Calculations on Ca3Bi2 (P-3m1) with SevenNet-0 (machine-learned potential) yield a formation energy from the elements of -0.9 eV/atom. As measured, it has a formation enthalpy of -448 kJ/mol (La2O3 type (D5_2), 298 K).